At the r2SCAN+rVV10 level, the orthorhombic Ca₅P₃(100) surface (space group Pnma) shows a surface energy of 0.73 J m-2. According to r2SCAN+rVV10, the rhombohedral KNbSe₂(10-11) surface (space group R3m) (remark: may be polar) has a surface energy of 0.79 J m-2. At the r²SCAN level, the monoclinic GaTi₂SbO₈(010) surface (space group P2₁/c) shows a surface energy of 1.19 J m-2. At the GGA-PBEsol level, the monoclinic Li₂Ti₃VN₆(131) surface (space group C2/m) shows a surface energy of 1.05 J m-2. At the r2SCAN+rVV10 level, the rock-salt SrTe(100) surface (space group Fm-3m) shows a surface energy of 0.43 J m-2. According to r2SCAN+rVV10, the monoclinic NaTlBr₄(111) surface (space group P2₁/c) has a surface energy of 0.19 J m-2. At the GGA-PBEsol level, the cubic NiGa(100) surface (space group P2₁3) (no spin) shows a surface energy of 1.62 J m-2. According to r2SCAN+rVV10, the monoclinic Zn₂SnSb₂(401) surface (space group C2/m) has a surface energy of 0.59 J m-2. At the r²SCAN level, the rhombohedral ScSnO₂(0001) surface (space group R-3m) shows a surface energy of 0.44 J m-2. At the r2SCAN+rVV10 level, the (101) surface of BiInTe3 (space group P21/m) shows a surface energy of 0.08 J m-2. According to r2SCAN+rVV10, the (0001) surface of HgReCl6 (space group P-31c) has a surface energy of 0.09 J m-2. At the r²SCAN level, the trigonal CaZnMnN₂(11-20) surface (space group P3m1) shows a surface energy of 1.52 J m-2. According to r²SCAN, the (121) surface of LaMoO3 (space group Pnma) has a surface energy of 1.43 J m-2. According to r2SCAN+rVV10, the (116) surface of LiGa2SbSe2 (space group I-4m2) has a surface energy of 0.49 J m-2. According to GGA-PBEsol, the (100) surface of UTi (space group Pmma) has a surface energy of 2.32 J m-2. At the r²SCAN level, the rhombohedral LiMgSc₃V₂N₆(0001) surface (space group R3m) shows a surface energy of 0.38 J m-2.